Simulation summary

Q: What does r²SCAN give for the (111) face of germanium (Ge) (16.4 Å film, hydrogen-capped) (remark: doubtful: it includes the strain energy of another functional's geometry)?
A: The surface energy relative to the bulk and H2 molecules is 0.316 J/m².